Simulation summary

We ran r²SCAN on r²SCAN+rVV10 geometries on a surface Hf atom (bonded to 6 O, and to N of the adsorbate; 1.7 Å below the adsorbate-free surface's top heavy atom; one of 2 alike) beside intact adsorbed Hf(NEtMe)4 on hydroxylated monoclinic HfO2(-111), with 2.3 terminal OH and 2.3 bridging OH per nm² (coverage 0.76 per nm²) and found that its Bader charge of Hf (ground state) is 2.65 e, its Bader charge of Hf (with the core hole, counting its charge) is 2.77 e and its range of the initial-state Hf 4f7/2 shifts over the like atoms (highest less lowest) is 0.19 eV.